1. AbA BcB AbA CaC AcA polytype of 5-layer WSe₂, stacking listed bottom to top, anions in uppercase: optB86b-vdW (remark: not checked against measurements) VBM energy with the top-side vacuum level set to zero -4.989 eV, energy of the conduction band bottom with the top-side vacuum level set to zero -3.937 eV
2. 5-layer stack of WS2 in AbA BcB CaC AbA CaC stacking, stacking listed bottom to top, anions in uppercase: HSE06 on r²SCAN+rVV10 geometries (remark: not checked against measurements) VB edge position at Γ relative to E_vac on the upper side -5.518 eV, VBM weight on layer 1 from the bottom 2 %, VBM weight on layer 2 from the bottom 14 %, VBM weight on layer 3 from the bottom 36 %, VBM weight on layer 4 from the bottom 38 %, VBM weight on layer 5 from the bottom 9 %
3. a 4-layer stack of MoS2 in AbA BcB AbA BaB stacking, sites lettered from the bottom, anions in capitals: r²SCAN+rVV10 (remark: not checked against measurements) VB edge position at Γ relative to E_vac on the upper side -5.515 eV, VBM weight on layer 1 from the bottom 12 %, VBM weight on layer 2 from the bottom 48 %, VBM weight on layer 3 from the bottom 34 %, VBM weight on layer 4 from the bottom 6 %, CBM energy at the K point referenced to the top-surface vacuum level -4.387 eV
4. a stack of α-In2Se3 (fourfold side down), α-In2Se3 (fourfold side up) and α-In2Se3 (fourfold side down) (bottom to top) in AbBcA BaCcB CaAbC stacking, sites lettered from the bottom, anions in capitals: HSE06 on r²SCAN+rVV10 geometries (remark: not checked against measurements) E_VBM − E_vac(top) at 0.30 of the way from Γ to M -6.896 eV, VBM weight on layer 1 from the bottom 54 %, VBM weight on layer 2 from the bottom 46 %, VBM weight on layer 3 from the bottom 0.00 %, CBM energy at the Γ point referenced to the top-surface vacuum level -5.700 eV, layer-resolved CBM weight (layer 1, numbered bottom to top) 12 %
5. 3-layer stack of BN in Ab Bc Ca stacking, stacking listed bottom to top, anions in uppercase: DFT-LDA (remark: not checked against measurements) VBM energy with the top-side vacuum level set to zero -5.838 eV, energy of the conduction band bottom with the top-side vacuum level set to zero -1.764 eV
6. a stack of MoS2, MoS2 and WS2 (bottom to top) in AbA BcB AbA stacking, sites lettered from the bottom, anions in capitals, strained to a common lattice: r²SCAN+rVV10 (remark: not checked against measurements) VB edge position at Γ relative to E_vac on the upper side -5.485 eV, VBM weight on layer 1 from the bottom 14 %, VBM weight on layer 2 from the bottom 55 %, VBM weight on layer 3 from the bottom 31 %, CBM energy at the K point referenced to the top-surface vacuum level -4.356 eV, layer-resolved CBM weight (layer 1, numbered bottom to top) 100 %
7. a parallel bilayer of PtSe2 on HfSe2 in AbC BcA stacking, sites lettered from the bottom, anions in capitals, strained to a common lattice: rev-vdW-DF2 (remark: not checked against measurements) VBM energy with the top-side vacuum level set to zero -5.676 eV, energy of the conduction band bottom with the top-side vacuum level set to zero -5.219 eV
8. a bilayer of WSSe (Se-W-S from the bottom) on MoSSe (Se-Mo-S from the bottom) in AbA BcB stacking, sites lettered from the bottom, anions in capitals, strained to a common lattice: r²SCAN+rVV10 (remark: not checked against measurements) VB edge position at Γ relative to E_vac on the upper side -5.926 eV, VBM weight on layer 1 from the bottom 13 %, VBM weight on layer 2 from the bottom 87 %, CBM energy at the K point referenced to the top-surface vacuum level -5.228 eV, layer-resolved CBM weight (layer 1, numbered bottom to top) 100 %, layer-resolved CBM weight (layer 2, numbered bottom to top) 0.00 %
9. bilayer of α-In2Se3-type In2S3 (fourfold side down) on α-In2Se3-type In2S3 (fourfold side up) in AcBbA CbBaC stacking, stacking listed bottom to top, anions in uppercase: DFT-LDA (remark: not checked against measurements; a layer's own planes slip at some shifts, so it may keep its form only by symmetry) VBM energy with the top-side vacuum level set to zero -7.166 eV, energy of the conduction band bottom with the top-side vacuum level set to zero -6.270 eV
10. a bilayer of α-In2Se3-type Ga2S3 (fourfold side down) on α-In2Se3-type Ga2S3 (fourfold side up) in AcBbA BcCaB stacking, sites lettered from the bottom, anions in capitals: rev-vdW-DF2 (remark: not checked against measurements) VBM energy with the top-side vacuum level set to zero -6.958 eV, energy of the conduction band bottom with the top-side vacuum level set to zero -5.463 eV
11. WSSe/MoSe₂ van der Waals bilayer (AbA CbC, upper layer ordered S-W-Se from the interface), stacking sequence read from the bottom up, capital letters denote anions, lattice-matched by strain: rev-vdW-DF2 (remark: not checked against measurements) VBM energy with the top-side vacuum level set to zero -4.773 eV, energy of the conduction band bottom with the top-side vacuum level set to zero -3.674 eV
12. monolayer WS2 on a polar monolayer of CuGaP2Se6, 2×2 on 1×1 cells, the polar layer strained to fit, the polar layer's dipole towards WS2, which lies on its side with the Cu: HSE06 on r²SCAN+rVV10 geometries (remark: not checked against measurements) valence band maximum relative to the vacuum above (at K in the supercell's folded zone) -6.089 eV, VBM weight on layer 1 from the bottom 67 %, VBM weight on layer 2 from the bottom 33 %, conduction band edge position at the folded-zone centre, referred to the vacuum above the upper surface -4.161 eV, layer-resolved CBM weight (layer 1, numbered bottom to top) 96 %, layer-resolved CBM weight (layer 2, numbered bottom to top) 4 %
13. 8 ML MoSe₂ in the AbA BcB CaC AbA BcB CaC AbA BcB stacking arrangement, stacking listed bottom to top, anions in uppercase: rev-vdW-DF2 (remark: not checked against measurements) VBM energy with the top-side vacuum level set to zero -5.302 eV, energy of the conduction band bottom with the top-side vacuum level set to zero -4.608 eV
14. 2D NbOBr₂ (monolayer, NbOI₂ prototype), at -2% strain along the metal-oxygen chain axis with the other axis held, relaxed from a polar start: r²SCAN (remark: not checked against measurements; it has no polar well) VBM energy with the top-side vacuum level set to zero -5.988 eV, energy of the conduction band bottom with the top-side vacuum level set to zero -4.990 eV
15. bilayer H-MoTe₂ at 0° twist with the stacking sequence AbA BcB, stacking listed bottom to top, anions in uppercase: optB86b-vdW (remark: not checked against measurements) VBM energy with the top-side vacuum level set to zero -5.038 eV, energy of the conduction band bottom with the top-side vacuum level set to zero -4.020 eV
16. monolayer of ZrSe₂ atop a polar Ga₂Se₃ monolayer isostructural with α-In₂Se₃, commensurate 1×1/1×1 heterobilayer, strain applied to the polar layer, whose dipole points at ZrSe₂ on its 4-fold coordinated face: rev-vdW-DF2 with spin-orbit coupling (remark: not checked against measurements; rough, as the gap is nearly or fully closed) E_VBM − E_vac(top) at 0.28 of the way from Γ to M -5.363 eV, VBM weight on layer 1 from the bottom 100 %, VBM weight on layer 2 from the bottom 0.00 %, E_CBM at M w.r.t. the vacuum above the top surface -5.368 eV, layer-resolved CBM weight (layer 1, numbered bottom to top) 2 %, layer-resolved CBM weight (layer 2, numbered bottom to top) 98 %
17. a 4-layer stack of GaS in AbbA BccB CaaC AbbA stacking, sites lettered from the bottom, anions in capitals: DFT-LDA (remark: not checked against measurements) VBM energy with the top-side vacuum level set to zero -5.834 eV, energy of the conduction band bottom with the top-side vacuum level set to zero -4.239 eV
18. 5-layer stack of InSe in AbbA CaaC AbbA CaaC AbbA stacking, stacking listed bottom to top, anions in uppercase: r²SCAN+rVV10 (remark: not checked against measurements) valence band edge vs. the vacuum level above the top surface (at 0.07 of the way along Γ→K) -5.673 eV, VBM weight on layer 1 from the bottom 10 %, VBM weight on layer 2 from the bottom 25 %, VBM weight on layer 3 from the bottom 31 %, VBM weight on layer 4 from the bottom 25 %, VBM weight on layer 5 from the bottom 10 %
19. 1L-MoSe₂ on 1L-WSe₂ (R-type, AbA CaC), stacking sequence read from the bottom up, capital letters denote anions, lattice-matched by strain: r²SCAN+rVV10 (remark: not checked against measurements) VB edge position at Γ relative to E_vac on the upper side -5.282 eV, VBM weight on layer 1 from the bottom 62 %, VBM weight on layer 2 from the bottom 38 %, CBM energy at the K point referenced to the top-surface vacuum level -4.000 eV, layer-resolved CBM weight (layer 1, numbered bottom to top) 0.00 %, layer-resolved CBM weight (layer 2, numbered bottom to top) 100 %
20. 2D SnSe (monolayer, SnS prototype), -2% strain in the AC direction, ZZ lattice constant fixed, relaxed from a polar geometry: r²SCAN (remark: not checked against measurements) VBM energy with the top-side vacuum level set to zero -4.630 eV, energy of the conduction band bottom with the top-side vacuum level set to zero -3.232 eV
21. an SnS-type monolayer of GeSe, at -2% strain along the zigzag axis with the other axis held, relaxed from a polar start: GGA-PBEsol (remark: not checked against measurements) VBM energy with the top-side vacuum level set to zero -4.071 eV, energy of the conduction band bottom with the top-side vacuum level set to zero -3.500 eV